PBE run on monoclinic In2HfSiO7 [Cm] finished: mean distance from Hf to its 5 nearest neighbours = 2.024 Å, mean distance from Si to its 5 nearest neighbours = 1.905 Å
PBEsol run on monoclinic HfZrGe2O8 [Pm] finished: mean distance from Hf to its 5 nearest neighbours = 1.999 Å, mean distance from Zr to its 5 nearest neighbours = 2.019 Å
PBE run on monoclinic HfVO4 [P2_1/m] finished: mean distance from Hf to its 5 nearest neighbours = 2.037 Å